r2SCAN shifted to the HSE06 gap predicts that Ca5ZnO6 (C2/m) has a direct absorption edge (α = 1 μm⁻¹) of 5.16 eV, a theoretical optical absorption onset relative to Eg of 0.01 eV, a direct absorption edge (α = 10 μm⁻¹) of 5.83 eV, an absorption coefficient at 589 nm from direct transitions of 0.00 per μm and a maximum theoretical PV efficiency for a 0.5-micrometer-thick absorber (direct absorption only) of 0.0 %.

r2SCAN+rVV10 shifted to the HSE06 gap predicts that C5H9CuNO5 (P-1) has a direct absorption edge (α = 1 μm⁻¹) of 4.16 eV, a theoretical optical absorption onset relative to Eg of 0.51 eV, a direct absorption edge (α = 10 μm⁻¹) of 4.20 eV, an absorption coefficient at 589 nm from direct transitions of 0.00 per μm and a maximum theoretical PV efficiency for a 0.5-micrometer-thick absorber (direct absorption only) of 0.1 %.

r2SCAN+rVV10 shifted to the HSE06 gap predicts that In2(SO4)3·5H2O (P-1) has a direct absorption edge (α = 1 μm⁻¹) of 6.93 eV, a theoretical optical absorption onset relative to Eg of 0.60 eV, a direct absorption edge (α = 10 μm⁻¹) of 7.54 eV, an absorption coefficient at 589 nm from direct transitions of 0.00 per μm and a maximum theoretical PV efficiency for a 0.5-micrometer-thick absorber (direct absorption only) of 0.0 %.

r2SCAN+rVV10 shifted to the HSE06 gap predicts that NH4SCN (P21/c) has a direct absorption edge (α = 1 μm⁻¹) of 5.68 eV, a theoretical optical absorption onset relative to Eg of 0.22 eV, a direct absorption edge (α = 10 μm⁻¹) of 5.92 eV, an absorption coefficient at 589 nm from direct transitions of 0.00 per μm and a maximum theoretical PV efficiency for a 0.5-micrometer-thick absorber (direct absorption only) of 0.0 %.

r2SCAN+rVV10 shifted to the HSE06 gap gives Na2SrBr4 (Imma) a direct absorption edge (α = 1 μm⁻¹) of 5.57 eV, a theoretical optical absorption onset relative to Eg of 0.09 eV, a direct absorption edge (α = 10 μm⁻¹) of 6.36 eV, an absorption coefficient at 589 nm from direct transitions of 0.00 per μm and a maximum theoretical PV efficiency for a 0.5-micrometer-thick absorber (direct absorption only) of 0.0 %.

r2SCAN+rVV10 shifted to the HSE06 gap gives C8H17N3O4S2 (P2_1) a direct absorption edge (α = 1 μm⁻¹) of 6.26 eV, a theoretical optical absorption onset relative to Eg of 0.00 eV, a direct absorption edge (α = 10 μm⁻¹) of 6.28 eV, an absorption coefficient at 589 nm from direct transitions of 0.00 per μm and a maximum theoretical PV efficiency for a 0.5-micrometer-thick absorber (direct absorption only) of 0.0 %.

r2SCAN shifted to the HSE06 gap gives LaWO4Br (C2/m) a direct absorption edge (α = 1 μm⁻¹) of 4.58 eV, a theoretical optical absorption onset relative to Eg of 0.83 eV, a direct absorption edge (α = 10 μm⁻¹) of 5.13 eV, an absorption coefficient at 589 nm from direct transitions of 0.00 per μm and a maximum theoretical PV efficiency for a 0.5-micrometer-thick absorber (direct absorption only) of 0.0 %.

r2SCAN shifted to the HSE06 gap gives Cs2Li2CdF6 (C2/m) a direct absorption edge (α = 1 μm⁻¹) of 7.85 eV, a theoretical optical absorption onset relative to Eg of 0.59 eV, a direct absorption edge (α = 10 μm⁻¹) of 8.35 eV, an absorption coefficient at 589 nm from direct transitions of 0.00 per μm and a maximum theoretical PV efficiency for a 0.5-micrometer-thick absorber (direct absorption only) of 0.0 %.

r2SCAN shifted to the HSE06 gap predicts that NZP-type BaTi4(PO4)6 has a direct absorption edge (α = 1 μm⁻¹) of 4.68 eV, a theoretical optical absorption onset relative to Eg of 0.02 eV, a direct absorption edge (α = 10 μm⁻¹) of 4.80 eV, an absorption coefficient at 589 nm from direct transitions of 0.00 per μm and a maximum theoretical PV efficiency for a 0.5-micrometer-thick absorber (direct absorption only) of 0.0 %.

r2SCAN+rVV10 shifted to the HSE06 gap gives GdHCl2 (P6_3/mmc) a direct absorption edge (α = 1 μm⁻¹) of 5.40 eV, a theoretical optical absorption onset relative to Eg of 0.06 eV, a direct absorption edge (α = 10 μm⁻¹) of 5.57 eV, an absorption coefficient at 589 nm from direct transitions of 0.00 per μm and a maximum theoretical PV efficiency for a 0.5-micrometer-thick absorber (direct absorption only) of 0.0 %.

r2SCAN shifted to the HSE06 gap gives BiSnF5 (Cm) a direct absorption edge (α = 1 μm⁻¹) of 4.55 eV, a theoretical optical absorption onset relative to Eg of 0.15 eV, a direct absorption edge (α = 10 μm⁻¹) of 5.22 eV, an absorption coefficient at 589 nm from direct transitions of 0.00 per μm and a maximum theoretical PV efficiency for a 0.5-micrometer-thick absorber (direct absorption only) of 0.0 %.

r2SCAN+rVV10 shifted to the HSE06 gap gives LaPS4 (P2_1/m) a direct absorption edge (α = 1 μm⁻¹) of 3.64 eV, a theoretical optical absorption onset relative to Eg of 0.56 eV, a direct absorption edge (α = 10 μm⁻¹) of 4.08 eV, an absorption coefficient at 589 nm from direct transitions of 0.00 per μm and a maximum theoretical PV efficiency for a 0.5-micrometer-thick absorber (direct absorption only) of 1.2 %.

r2SCAN shifted to the HSE06 gap gives Cs3SmSb2O6 (P-3m1) (remark: 4f levels left out) a direct absorption edge (α = 1 μm⁻¹) of 3.93 eV, a theoretical optical absorption onset relative to Eg of 0.02 eV, a direct absorption edge (α = 10 μm⁻¹) of 4.30 eV, an absorption coefficient at 589 nm from direct transitions of 0.00 per μm and a maximum theoretical PV efficiency for a 0.5-micrometer-thick absorber (direct absorption only) of 0.1 %.

r2SCAN+rVV10 shifted to the HSE06 gap gives KTlSiS3 (C2/m) a direct absorption edge (α = 1 μm⁻¹) of 3.52 eV, a theoretical optical absorption onset relative to Eg of 0.57 eV, a direct absorption edge (α = 10 μm⁻¹) of 3.73 eV, an absorption coefficient at 589 nm from direct transitions of 0.00 per μm and a maximum theoretical PV efficiency for a 0.5-micrometer-thick absorber (direct absorption only) of 1.2 %.

r2SCAN+rVV10 shifted to the HSE06 gap predicts that ZnBeTe2 (I-42d) has a direct absorption edge (α = 1 μm⁻¹) of 3.41 eV, a theoretical optical absorption onset relative to Eg of 0.63 eV, a direct absorption edge (α = 10 μm⁻¹) of 3.72 eV, an absorption coefficient at 589 nm from direct transitions of 0.00 per μm and a maximum theoretical PV efficiency for a 0.5-micrometer-thick absorber (direct absorption only) of 1.4 %.

r2SCAN+rVV10 shifted to the HSE06 gap predicts that KDy(C2O4)(SO4)·H2O (P21/c) (remark: 4f levels left out) has a direct absorption edge (α = 1 μm⁻¹) of 5.22 eV, a theoretical optical absorption onset relative to Eg of 0.16 eV, a direct absorption edge (α = 10 μm⁻¹) of 6.46 eV, an absorption coefficient at 589 nm from direct transitions of 0.00 per μm and a maximum theoretical PV efficiency for a 0.5-micrometer-thick absorber (direct absorption only) of 0.0 %.

r2SCAN+rVV10 shifted to the HSE06 gap predicts that Cs5TlCl6 (C2/m) has a direct absorption edge (α = 1 μm⁻¹) of 5.68 eV, a theoretical optical absorption onset relative to Eg of 0.01 eV, a direct absorption edge (α = 10 μm⁻¹) of 5.77 eV, an absorption coefficient at 589 nm from direct transitions of 0.00 per μm and a maximum theoretical PV efficiency for a 0.5-micrometer-thick absorber (direct absorption only) of 0.0 %.

r2SCAN+rVV10 shifted to the HSE06 gap predicts that C16H18Cl2N2O10Pd (P-1) has a direct absorption edge (α = 1 μm⁻¹) of 4.25 eV, a theoretical optical absorption onset relative to Eg of 0.44 eV, a direct absorption edge (α = 10 μm⁻¹) of 5.03 eV, an absorption coefficient at 589 nm from direct transitions of 0.00 per μm and a maximum theoretical PV efficiency for a 0.5-micrometer-thick absorber (direct absorption only) of 0.0 %.

r2SCAN+U shifted to the HSE06 gap gives NaNiZr2F11 (C2/m) a direct absorption edge (α = 1 μm⁻¹) of 6.99 eV, a theoretical optical absorption onset relative to Eg of 0.43 eV, a direct absorption edge (α = 10 μm⁻¹) of 8.15 eV, an absorption coefficient at 589 nm from direct transitions of 0.00 per μm and a maximum theoretical PV efficiency for a 0.5-micrometer-thick absorber (direct absorption only) of 0.0 %.

r2SCAN shifted to the HSE06 gap gives CaAlNpO6 (P-31c) a direct absorption edge (α = 1 μm⁻¹) of 3.01 eV, a theoretical optical absorption onset relative to Eg of 0.15 eV, a direct absorption edge (α = 10 μm⁻¹) of 3.91 eV, an absorption coefficient at 589 nm from direct transitions of 0.00 per μm and a maximum theoretical PV efficiency for a 0.5-micrometer-thick absorber (direct absorption only) of 4.0 %.

r2SCAN shifted to the HSE06 gap gives AcTcO4F2 (P1) a direct absorption edge (α = 1 μm⁻¹) of 4.91 eV, a theoretical optical absorption onset relative to Eg of 0.01 eV, a direct absorption edge (α = 10 μm⁻¹) of 5.00 eV, an absorption coefficient at 589 nm from direct transitions of 0.00 per μm and a maximum theoretical PV efficiency for a 0.5-micrometer-thick absorber (direct absorption only) of 0.0 %.

r2SCAN shifted to the HSE06 gap predicts that La6PuO12 (R-3) has a direct absorption edge (α = 1 μm⁻¹) of 3.57 eV, a theoretical optical absorption onset relative to Eg of 0.82 eV, a direct absorption edge (α = 10 μm⁻¹) of 4.24 eV, an absorption coefficient at 589 nm from direct transitions of 0.00 per μm and a maximum theoretical PV efficiency for a 0.5-micrometer-thick absorber (direct absorption only) of 1.9 %.

r2SCAN+U shifted to the HSE06 gap gives RbCeIn2I6 (R3) a direct absorption edge (α = 1 μm⁻¹) of 3.35 eV, a theoretical optical absorption onset relative to Eg of 0.38 eV, a direct absorption edge (α = 10 μm⁻¹) of 4.52 eV, an absorption coefficient at 589 nm from direct transitions of 0.00 per μm and a maximum theoretical PV efficiency for a 0.5-micrometer-thick absorber (direct absorption only) of 1.2 %.

r2SCAN+U+rVV10 shifted to the HSE06 gap gives K2MnCrCl6 (I4/m) a direct absorption edge (α = 1 μm⁻¹) of 4.62 eV, a theoretical optical absorption onset relative to Eg of 1.52 eV, a direct absorption edge (α = 10 μm⁻¹) of 4.84 eV, an absorption coefficient at 589 nm from direct transitions of 0.00 per μm and a maximum theoretical PV efficiency for a 0.5-micrometer-thick absorber (direct absorption only) of 0.3 %.

r2SCAN+rVV10 shifted to the HSE06 gap predicts that Na2TlSbCl6 (R3) has a direct absorption edge (α = 1 μm⁻¹) of 4.17 eV, a theoretical optical absorption onset relative to Eg of 0.10 eV, a direct absorption edge (α = 10 μm⁻¹) of 4.23 eV, an absorption coefficient at 589 nm from direct transitions of 0.00 per μm and a maximum theoretical PV efficiency for a 0.5-micrometer-thick absorber (direct absorption only) of 0.0 %.

r2SCAN shifted to the HSE06 gap gives Sr2(PO4)I (P2_1/c) a direct absorption edge (α = 1 μm⁻¹) of 5.43 eV, a theoretical optical absorption onset relative to Eg of 0.06 eV, a direct absorption edge (α = 10 μm⁻¹) of 6.16 eV, an absorption coefficient at 589 nm from direct transitions of 0.00 per μm and a maximum theoretical PV efficiency for a 0.5-micrometer-thick absorber (direct absorption only) of 0.0 %.

r2SCAN shifted to the HSE06 gap predicts that BaZnTeO5 (C2/c) has a direct absorption edge (α = 1 μm⁻¹) of 3.78 eV, a theoretical optical absorption onset relative to Eg of 0.46 eV, a direct absorption edge (α = 10 μm⁻¹) of 4.58 eV, an absorption coefficient at 589 nm from direct transitions of 0.00 per μm and a maximum theoretical PV efficiency for a 0.5-micrometer-thick absorber (direct absorption only) of 0.4 %.

r2SCAN+U+rVV10 shifted to the HSE06 gap predicts that C6H18N2O10Te2V2 (P2_1/c) has a direct absorption edge (α = 1 μm⁻¹) of 4.42 eV, a theoretical optical absorption onset relative to Eg of 0.10 eV, a direct absorption edge (α = 10 μm⁻¹) of 4.45 eV, an absorption coefficient at 589 nm from direct transitions of 0.00 per μm and a maximum theoretical PV efficiency for a 0.5-micrometer-thick absorber (direct absorption only) of 0.0 %.

r2SCAN shifted to the HSE06 gap gives Cu2PdF8 (P2_1/c) a direct absorption edge (α = 1 μm⁻¹) of 2.84 eV, a theoretical optical absorption onset relative to Eg of 0.01 eV, a direct absorption edge (α = 10 μm⁻¹) of 2.98 eV, an absorption coefficient at 589 nm from direct transitions of 0.00 per μm and a maximum theoretical PV efficiency for a 0.5-micrometer-thick absorber (direct absorption only) of 6.4 %.

r2SCAN+rVV10 shifted to the HSE06 gap predicts that C5H7Br2ClN2O (P21/c) has a direct absorption edge (α = 1 μm⁻¹) of 3.67 eV, a theoretical optical absorption onset relative to Eg of 0.31 eV, a direct absorption edge (α = 10 μm⁻¹) of 3.74 eV, an absorption coefficient at 589 nm from direct transitions of 0.00 per μm and a maximum theoretical PV efficiency for a 0.5-micrometer-thick absorber (direct absorption only) of 1.0 %.

r2SCAN+U+rVV10 shifted to the HSE06 gap predicts that RbMgCrCl6 (P312) has a direct absorption edge (α = 1 μm⁻¹) of 4.22 eV, a theoretical optical absorption onset relative to Eg of 0.06 eV, a direct absorption edge (α = 10 μm⁻¹) of 4.34 eV, an absorption coefficient at 589 nm from direct transitions of 0.00 per μm and a maximum theoretical PV efficiency for a 0.5-micrometer-thick absorber (direct absorption only) of 0.0 %.

r2SCAN+U shifted to the HSE06 gap predicts that Li4MnF7 (P-1) has a direct absorption edge (α = 1 μm⁻¹) of 5.48 eV, a theoretical optical absorption onset relative to Eg of 1.72 eV, a direct absorption edge (α = 10 μm⁻¹) of 6.42 eV, an absorption coefficient at 589 nm from direct transitions of 0.00 per μm and a maximum theoretical PV efficiency for a 0.5-micrometer-thick absorber (direct absorption only) of 0.0 %.